Compound & System & Method & Remark & Result \\
\hline
free-standing (010) slab of polar orthorhombic (Pca21) Hf0.5Zr0.5O2 with 6 cation layers & polarization along c, alternating Hf/Zr cation planes, 2×1 cell, bare surfaces & r2SCAN+rVV10 & not checked against measurements; the k-mesh can miss a band edge & mean IE of the two faces 8.07 eV; mean electron affinity of the two faces 3.90 eV; theoretical bandgap energy (counting any surface states) 4.2 eV \\
free-standing rutile (P42/mnm) SnO2(110) slab with 4 cation layers & 2×1 slab, coverage of 2 HCl per 43 Å² on each face & r2SCAN+rVV10 & not checked against measurements; sensitive to the arrangement of H; the k-mesh can miss a band edge & mean IE of the two faces 7.17 eV; mean electron affinity of the two faces 6.02 eV; theoretical bandgap energy (counting any surface states) 1.2 eV \\
3-cation-layer unsupported (112) slab of anatase TiO2 (space group I41/amd) & pristine surface & one-shot HSE06 on r2SCAN+rVV10 orbitals and geometries & not checked against measurements; the k-mesh can miss a band edge & mean IE of the two faces 8.97 eV \\
unsupported 8-cation-layer slab model of the (110) surface of cubic fluorite CeO2 (Fm-3m) & pristine surface & r2SCAN+rVV10 & not checked against measurements; the k-mesh can miss a band edge & mean IE of the two faces 5.10 eV; mean electron affinity of the two faces 3.31 eV; theoretical bandgap energy (counting any surface states) 1.8 eV \\
free-standing (111) slab of polar orthorhombic (Pca21) ZrO2 with 3 cation layers & P ∥ c, 4 H2O(ads) per face and 1 H⁺ transferred (+ face → − face) per 46 Å² cell & HSE06 on r2SCAN+rVV10 geometries & this method missed its lab check; some molecules are loosely bound and turn easily; sensitive to the arrangement of H; the k-mesh can miss a band edge & ionization energy from the bulk VBM at the positive polar surface 6.87 eV; ionization energy (IE) from the bulk VBM at the face with negative polarization charge 6.23 eV \\
a free-standing (011) film of 8 cation layers cut from antipolar orthorhombic (Pbca) HfO2 & indexed on a 10.0 × 5.2 × 5.0 Å cell, bare & one-shot HSE06 on r2SCAN+rVV10 orbitals and geometries & this method missed its lab check; the k-mesh can miss a band edge & IE from the bulk valence band edge (two-face mean) 7.76 eV \\
freestanding (001)-oriented film of θ-phase Al2O3 (C2/m, 6 cation layers thick) & indexed on a 11.8 × 2.9 × 5.6 Å cell, 2×1 cell, with 1 × (3 O replaced by 2 N) on each face per 34 Å² cell & one-shot HSE06 on r2SCAN+rVV10 orbitals and geometries & this method missed its lab check; the k-mesh can miss a band edge & IE from the bulk valence band edge (two-face mean) 8.63 eV \\
free-standing wurtzite (P6_3mc) ZnO(10-10) slab with 6 cation layers & 2×1 slab, coverage of 3 HF per 34 Å² on each face & one-shot HSE06 on r2SCAN+rVV10 orbitals and geometries & not checked against measurements; sensitive to the arrangement of H; the k-mesh can miss a band edge & mean IE of the two faces 7.55 eV; mean electron affinity of the two faces 4.60 eV; theoretical bandgap energy (counting any surface states) 3.0 eV \\
free-standing wurtzite (P6_3mc) GaN(10-10) slab with 6 cation layers & 2×1 slab, coverage of 2 NH3 per 33 Å² on each face & one-shot HSE06 on r2SCAN+rVV10 orbitals and geometries & this method missed its lab check; sensitive to the arrangement of H; the k-mesh can miss a band edge & IE from the bulk valence band edge (two-face mean) 5.88 eV \\
isolated slab with 6 metal-atom layers built from bulk P42/nmc HfO2 in the (101) orientation & hkl for a 3.6 × 3.6 × 5.2 Å cell, adsorbate-free, 2 Hf → Dy substitution + 1 O vacancy per 45 Å² cell, Dy in cation layer 1 from the surface & one-shot HSE06 on r2SCAN+rVV10 orbitals and geometries & not checked against measurements; the doped film is only metastable; the k-mesh can miss a band edge; 4f levels left out & ionisation potential of the dopant-side surface 7.71 eV; ionization energy I of the face farther from the dopants 7.79 eV; EEA at the dopant-side face 2.02 eV; electron affinity (EA) at the face farther from the dopants 2.11 eV; theoretical bandgap energy (counting any surface states) 5.7 eV \\
free-standing rutile (P42/mnm) GeO2(101) slab with 5 cation layers & pristine surface & r2SCAN+rVV10 & the same calculation in HSE06 missed its lab check; the k-mesh can miss a band edge & IE from the bulk valence band edge (two-face mean) 7.79 eV \\